Calculated properties

Task: estimate the DFT (PBEsol) result for the Ca-Pt-Pd-Al compound Ca2Pt3PdAl4 (#115).
Answer: mean density of states in a window of roughly ±0.4 eV centred on E_F 0.506 states/eV per atom

Task: estimate the HSE12s+SOC result for lead on the silicon site in Mn5Si3-type Zr5Si3 (#193) (16.7% Pb).
Answer: mean density of states in a window of roughly ±0.4 eV centred on E_F 0.421 states/eV per atom

Q: What does HSE03 give for silicon on the germanium site (9-fold site) in palladium nickel germanide (Pd3Ni4Ge4) (#44) (1 in 12)?
A: The mean density of states in a window of roughly ±0.4 eV centred on E_F is 0.307 states/eV per atom.

Q: What does DFT (r2SCAN) give for a neutral lanthanum vacancy in calcium lanthanum silver silicide (CaLaAgSi3) (#69) (24-atom cell)?
A: The mean density of states in a window of roughly ±0.4 eV centred on E_F is 0.284 states/eV per atom.

Q: What does HSE03 give for the Zr-Cu-Al compound ZrCu7Al5 (#8)?
A: The mean density of states in a window of roughly ±0.4 eV centred on E_F is 0.239 states/eV per atom.

Q: What does DFT (PBEsol) give for a neutral lanthanum vacancy in lanthanum telluride (La4Te7) (#35) (33-atom cell) (remark: doubtful: it relaxed to a cell whose proportions differ from the given one's by over 8%)?
A: The mean density of states in a window of roughly ±0.4 eV centred on E_F is 0.292 states/eV per atom.

Q: What does r2SCAN+rVV10 give for Ru substituting for Rh (next to 12 Rh) in TaRh7 (Fm-3m) (1 in 28)?
A: The mean density of states in a window of roughly ±0.4 eV centred on E_F is 0.946 states/eV per atom.

Task: estimate the DFT (PBEsol) result for neutral zinc on the scandium site in Sc-Rh-Ni-Zn compound ScRhNiZn (#216) (32-atom cell).
Answer: mean density of states in a window of roughly ±0.4 eV centred on E_F 0.397 states/eV per atom

Task: estimate the hybrid DFT (HSE06) result for niobium titanium telluride (NbTi2Te6) (#12).
Answer: mean density of states in a window of roughly ±0.4 eV centred on E_F 0.425 states/eV per atom

Task: estimate the r2SCAN-L result for lead on the indium site in Zr-In-Sn compound Zr2InSn (#123) (1 in 8).
Answer: mean density of states in a window of roughly ±0.4 eV centred on E_F 0.551 states/eV per atom

Task: estimate the rev-vdW-DF2 result for a neutral platinum vacancy in Pt-Ag-Ga compound Pt2AgGa2 (#127) (30-atom cell).
Answer: mean density of states in a window of roughly ±0.4 eV centred on E_F 0.257 states/eV per atom

Task: estimate the DFT (LDA) result for Ba2CaMgN8 (C2).
Answer: mean density of states in a window of roughly ±0.4 eV centred on E_F 0.505 states/eV per atom

Q: What does HSEsol give for nitrogen on the oxygen site in scandium zinc oxide (Sc3ZnO) (#176) (1 in 6)?
A: The mean density of states in a window of roughly ±0.4 eV centred on E_F is 0.605 states/eV per atom.

Task: estimate the HSE06+D3(BJ) result for WTiMo2Se7S (#1) (close pair).
Answer: mean density of states in a window of roughly ±0.4 eV centred on E_F 0.201 states/eV per atom

Task: estimate the r2SCAN+SOC result for P substituting for B in W2B (I4/mcm) (1 in 8).
Answer: mean density of states in a window of roughly ±0.4 eV centred on E_F 0.503 states/eV per atom

Task: estimate the DFT (PBEsol) result for platinum on the copper site in Ba-Ir-Cu compound Ba2IrCu (#160) (1 in 7).
Answer: mean density of states in a window of roughly ±0.4 eV centred on E_F 0.676 states/eV per atom

Task: estimate the DFT (r2SCAN) result for neutral copper on the magnesium site (site 1 of 3) in magnesium copper gallium oxide (Mg6CuGaO8) (#123) (32-atom cell).
Answer: mean density of states in a window of roughly ±0.4 eV centred on E_F 0.175 states/eV per atom

Q: What does DFT (r2SCAN) give for ordered Pt4Zn0.5Cd2.5Al (#38)?
A: The mean density of states in a window of roughly ±0.4 eV centred on E_F is 0.240 states/eV per atom and the ΔH_mix relative to Pt4Zn3Al (I4/mmm) and Pt4Cd3Al (I4/mmm) is 28.87 meV per atom.

Q: What does optPBE-vdW give for magnesium yttrium nitride (MgY2N) (#194)?
A: The mean density of states in a window of roughly ±0.4 eV centred on E_F is 0.876 states/eV per atom.

Q: What does HSE12s give for scandium on the molybdenum site in WC-type MoN (12.5% Sc)?
A: The mean density of states in a window of roughly ±0.4 eV centred on E_F is 0.347 states/eV per atom.

Q: What does HSEsol give for antimony on the sulfur site (site 1 of 3) in Pt3TeS3Se2 (#156) (1 in 12)?
A: The mean density of states in a window of roughly ±0.4 eV centred on E_F is 0.138 states/eV per atom.

Task: estimate the DFT (LDA) result for manganese iron silicide (Mn2FeSi) (#139).
Answer: mean density of states in a window of roughly ±0.4 eV centred on E_F 1.053 states/eV per atom, spin polarization near E_F 64.70 % and largest local spin magnetic moment μ_spin 2.113 Bohr magnetons

Task: estimate the DFT (PBEsol) result for antimony on the chromium site in Cr-Ir compound Cr2Ir (#227) (1 in 16).
Answer: mean density of states in a window of roughly ±0.4 eV centred on E_F 0.891 states/eV per atom

Task: estimate the MS-PBEl result for indium on the gallium site in Sr-Ca-Pd-Ga compound SrCaPdGa (#5) (1 in 7).
Answer: mean density of states in a window of roughly ±0.4 eV centred on E_F 0.608 states/eV per atom